Calculated properties

crystal & symmetry & theory & conduction-band effective mass [mₑ] \\
\hline
ZrMoWO8 & Cm & revTPSS & 0.83 \\